DFT-LDA run on monoclinic AgInGa4Te2S2Se4 (P2) finished: AgInGa4S4Se4–AgInGa4Te4Se4 mixing energy (P-42m endmembers as reference) = -1.544 meV atom⁻¹